Formula & Symmetry & System & Method & Electron work function [eV] \\
\hline
Au-Ti-Al compound Au2TiAl & Fm-3m, #225 & (110) face, Au2TiAl-terminated, with Au2TiAl beneath & DFT-r2SCAN & 4.6 \\
Ni-Al compound Ni5Al3 & Cmmm, #65 & (221) face, NiAl-terminated, with Ni3Al beneath & DFT-r2SCAN & 4.9 \\
Sr-Ag-Zn compound SrAgZn & Imm2, #44 & (011) face, SrAg-terminated, with Zn beneath & DFT-r2SCAN & 2.6 \\
La7GaBi2N2 (lanthanum gallium bismuth nitride) & I4/mmm, #139 & (101) face, La-terminated, with LaN, La and LaN beneath & r2SCAN+rVV10 & 2.9 \\
Y-Ir-Pt-In compound Y2IrPtIn4 & Amm2, #38 & (100) face, terminated by a half layer of In, with In and YIr beneath & DFT-r2SCAN & 4.3 \\
Sr-Hg-Sn compound SrHgSn & P63mc, #186 & (10-10) face, terminated by a half layer of Sr, with HgSn beneath & DFT-r2SCAN & 2.3 \\
CsCl-type TiFe(111) slab & - & terminated by a half layer of Fe, with Ti beneath & DFT-r2SCAN & 3.7 \\
Bi8Se3 (bismuth selenide) & R-3m, #166 & (0001) face, Se-terminated, with Bi beneath & r2SCAN+rVV10 & 5.1 \\